| Formula | Case | Functional | Longest C–O bond in the adsorbed species [Å] | Intra-adsorbate Ru–O bond length [Å] |
|---|---|---|---|---|
| Ru(acac) adsorbed on Al/Ru-terminated RuAl(110) | acac: acetylacetonate | rev-vdW-DF2 | 1.38 | 2.02 |